Q: What does r2SCAN+rVV10 give for the reaction SiH3* + H* → SiH2* + H2(g) (elimination from an adsorbed fragment; the group's H leaves with the other site's H) at two bonded surface atoms (Ge-SiH3 and Ge-H) on otherwise H-covered Si(110) (1.25 nm² cell) (remark: the path's product lies well above the lowest)?
A: The zero-point vibrational contribution to the energy of reaction to the separated products is -0.14 eV.

Task: estimate the r2SCAN+rVV10 result for the etch step (*O)(*Si)(*SiH)SiH + H(g) → (*O)(*SiH)SiH2 + *Si• (H• breaking the Si-Si back bond; O inserted in one of its back bonds) on Si(100)-2×1 with the dangling bond of every dimer atom saturated by one H (1.18 nm² cell).
Answer: zero-point energy correction to the reaction energy relative to the separated reactants 0.20 eV

Task: estimate the r2SCAN+rVV10 result for the etch step *Al + *Br → AlBr(g) (the Al is an adatom, and takes Br from the terrace) on Al(111) with 0.9 Br per nm² on its terrace (1.10 nm² cell).
Answer: ΔZPE for the step to the separated products -0.02 eV

Q: What does r2SCAN+rVV10 give for the etch step *TiF2 + HCl(g) → *TiF2-Cl + H (on 1 F) (HCl splitting its H-Cl bond) on fluorinated anatase TiO2(101), with 5.2 terminal F and 5.2 bridging F per nm² (1.16 nm² cell) (remark: other bonds change too; the product isn't quite the equation's)?
A: The zero-point energy correction to the reaction energy relative to the separated reactants is 0.08 eV.

Q: What does r2SCAN+rVV10 give for the etch step (*CH2)SiF2(CH3) + HF(g) + NH3(g) → *CH3 + NH3(g) + SiF3(CH3)(g) (HF breaking the last Si-C back bond, with NH3 as the proton's relay) on (101) surface of α-cristobalite SiO2 with a single-silanol density of 4.9 nm⁻² (1.63 nm² cell)?
A: The ZPE contribution to the overall reaction energy (reactants and products both separated) is 0.07 eV.

Task: estimate the r2SCAN+rVV10 result for the reaction Si-N + NH3 → Si-NH2 + H-N of one molecule with one Si-N bond in silicon-rich hydrogenated amorphous silicon nitride (SiN:H) with 13% H (modelled as Si52N56H16) (at one 1.71 Å bond picked as typical, with the attacked Si bonded to 1 H and 3 N, and the leaving N to 3 Si at angles of 115° and 118° to the bond) (remark: the glass is a bond-switching model; other bonds change too; the attacked bond doesn't fully break; includes a lasting rearrangement of the glass).
Answer: change in zero-point energy on reaction (from the free molecule and the empty glass) 0.13 eV

Q: What does r2SCAN+rVV10 give for the reaction GeH2(g) → GeH2* (addition to dangling bonds; the Ge atom bridges the two sites) at the two atoms of one dimer (bare Ge and bare Ge) on otherwise H-covered Ge(001)-2×1 (2.56 nm² cell)?
A: The ZPE correction to the reaction energy, separated reactants → product is 0.13 eV.

Task: estimate the r2SCAN+rVV10 result for the ligand transfer O* + CCl4 → O-CCl3* + Cl*, which hands Cl to a top Zn atom (originally bonded to 3 O) on clean wurtzite ZnO(10-10) surface (1.34 nm² cell) (remark: other bonds change too).
Answer: ZPE correction to the reaction energy (separated reactants → product) 0.04 eV